formula & case & functional & remark & result \\
\hline
Si–N bond-breaking reaction of Si(OH)$_3$-N(SiH$_3$)$_2$ (a cluster representing silicon nitride) with HF and H$_3$PO$_4$ in water & associative alternative to the most favorable pathway found, 1 M etchant as a preformed complex, 3 added explicit waters & ωB97M-V/C-PCM//B3LYP-D4 & this method missed its lab check; ωB97M-V's Si-N barriers are far below those from measured etch rates & Gibbs energy barrier at 25 °C (largest rise from the reactants or any minimum reached first) 66.8 kJ/mol \\
aqueous cleavage of the Si-Si bond of SiH(OH)-SiH2 in the ring SiH(OH)(SiH2)3 (a cluster model of amorphous silicon) by OH⁻ & 1 M etchant, 3 more waters treated explicitly, direct channel with no intermediate adduct, distinct from the lowest-lying path found & LC-ωPBE-D3(BJ)/SMD//B3LYP-D4 & this method missed its lab check & Gibbs energy barrier at 25 °C (largest rise from the reactants or any minimum reached first) 63.8 kJ/mol \\
InGaZnO$_4$ (amorphous, quench rate = 3 K/ps) & Ga atom (neighbours O at 1.81, 1.83 and 1.92 Å; H at 1.65 Å; nearest metal Zn at 3.06 Å; 1.65 Å from the defect) at an O vacancy holding two H (charge +2; as one H on metal and a hydroxyl; the missing O was bonded to 1 In, 1 Ga and 2 Zn; nearest metals Ga at 1.9 Å, Zn at 2.1 Å, Zn at 2.5 Å, In at 2.6 Å and Ga at 3.5 Å) & LAK ΔSCF on r2SCAN geometries & not checked against measurements; a learned potential made the glass; includes a lasting rearrangement of the glass; without the cell's charged background, about 0.2 eV higher per unit of positive charge & core-level Ga 2p binding-energy shift (relative to its element's mean in the defect-free film) -0.04 eV \\
Pca2₁ ZrO$_2$ with 6.25% Ti on the cation sites & (001) film, +1% biaxial strain, Zr$_{30}$Ti$_2$O$_{64}$ SQS cell, homogeneous polarization switching with polar and spacer layers interchanged & r2SCAN+rVV10 & this method missed its lab check; the path passes a structure below both polar states; real films switch at far lower fields & intrinsic coercive field from the path's steepest slope (forward) 22.6 MV/cm; intrinsic coercive field from the path's steepest slope (backward) 18.1 MV/cm \\
normal-density amorphous SiO$_2$ generated by bond switching & one NH3 molecule, most stable site in a single supercell, center 2.31 Å from the nearest unperturbed host atom, shortest guest–host distance d(N–Si) = 2.05 Å & r2SCAN on r2SCAN+rVV10 geometries & not checked against measurements; the glass is a bond-switching model & solution energy (from the free gas, negative if bound) -0.39 eV \\
bare Ru(0001) & surface Ru atom (bonded to H and 9 Ru, and to C and Si of the adsorbate; 0.1 Å above the adsorbate-free surface's top heavy atom) beside reacted SiMe3(OEt) (split into C4H11OSi (on Ru) and CH3 (on Ru)), coverage 0.99 per nm² & PBEsol ΔSCF on r2SCAN+rVV10 geometries & its lab check passed, but had no case like this; other products may be lower & core-level Ru 3d5/2 binding energy (from the Fermi level, calibrated to one measured line) 279.80 eV; core-level Ru 3d5/2 binding-energy shift (relative to the substrate's own line) -0.19 eV \\
an NbOI2-type monolayer of NbOCl2 & at +4% biaxial strain, in a form with the cell's two metals shifted opposite ways, on the polar form's lattice & PBEsol & not checked against measurements & energy relative to the polar form 16.81 meV per 8-atom cell \\
180° (010) wall between ferroelectric domains of Pca21 orthorhombic HfO$_2$ & with the tetragonal pattern reversed and the polar layers shifted by half a cell, at -2% biaxial strain across the polar axis & LDA on r2SCAN+rVV10 geometries & not checked against measurements & wall energy 369.5 mJ/m²; barrier for the whole wall to move one step (with oxygen staying in its cation tetrahedron) 285.6 mJ/m² \\
one H$_2$S molecule on free-standing nanoporous graphene (one C6 ring removed, 6 pore-edge C atoms replaced by N) & - & r2SCAN+rVV10 & r2SCAN+rVV10 missed its lab check on the few such cases measured; assumes that the spin changes freely; the molecule can also react with the sheet & barrier to pass through the sheet from its deepest physisorption well 1.28 eV \\
tBuNH2 adsorbed on Si(100)-(2×1), with one H on each dimer atom & coverage 0.85 per nm², intact & ωB97M-V//r2SCAN+rVV10 & not checked against measurements & adsorption energy (negative if bound) -0.39 eV \\
AlMe3 adsorbed on θ-TaN(0001), with a full layer of NH in the places of the next N & molecularly adsorbed at 1.12 per nm² & rev-vdW-DF2 & not checked against measurements; an idealized termination; counts from the monomer, though the vapour can be largely dimers & adsorption energy (negative if bound) -0.67 eV \\
2H-WSe$_2$ & titanium-for-tungsten substitution & r2SCAN+rVV10 & - & Bader charge of the Ti atom (defect charge -1) 1.54 e; Bader charge of the Ti atom (defect charge -2) 1.53 e \\